DFT results

At the DFT-r2SCAN level, cubic MgPt₂Sb(1 1 1) (space group Fm3̄m) shows a workfunction of 4.74 eV. At the DFT-r2SCAN level, orthorhombic RhPtGe(2 1 0) (space group Pnma) shows a workfunction of 4.94 eV.